Calculated properties

crystal  symmetry  theory  remark  heat of formation [eV/atom]
Rb2PdF2I2  Pmm2, No. 25  PBEsol  -  -1.60
WMoAl10  P312, No. 149  PET-OMat-S (machine-learned potential)  -  -0.19
TaNi6In  P4/mmm, No. 123  BEEF-vdW  -  -0.25
Cd6S5Te  Cm  PBEsol  -  -0.58
CaGa3  Pm-3m, No. 221  PBEsol  -  -0.33
LaNiIn2Si  Imm2, No. 44  HSE06  -  -0.44
VMoC2  R3m, No. 160  HSE06  -  -0.33
MgLu3N  Pm-3m, No. 221  PBEsol  -  -0.75
V8Rh  I4/mmm  PBEsol  -  -0.18
Ca2Rh  I4/mmm, No. 139  TM  -  -0.19
Ba3Sr2SnS6  C2, No. 5  GAM  -  -1.58
In2GaAlSb4  R3m  BLYP  doubtful: it includes the strain energy of another functional's geometry  -0.21
CuGaSTe  I212121  r2SCAN  -  -0.47
Hf4AlP  I422  HSE06  doubtful: it includes the strain energy of another functional's geometry  -0.77
V2TaIr  P4_2/mmc, No. 131  vdW-DF-cx  doubtful: it includes the strain energy of another functional's geometry  -0.42
NaCa2TaO5  Immm  MACE-MPA-0 (machine-learned potential)  -  -2.90
Ti3Pt4  I4/mmm  r2SCAN  -  -0.90
MgBeZn2S4  P3m1  SevenNet-0 (machine-learned potential)  -  -0.97
KNaLiVSe4  I-4  HSE06  -  -1.07
AgAlSiS4  I-4, No. 82  r2SCAN  -  -0.85
HfSi4C5  Cm  r2SCAN  doubtful: it includes the strain energy of another functional's geometry  0.55
SrMgPO4F  C2/c, No. 15  SevenNet-0+D3(BJ) (machine-learned potential)  -  -3.07
InAl2Sn  Fm-3m, No. 225  PET-OMAD-S (machine-learned potential)  -  0.18
Sr2HgO2Cl2  C2/m, No. 12  LAK  doubtful: it includes the strain energy of another functional's geometry  -2.31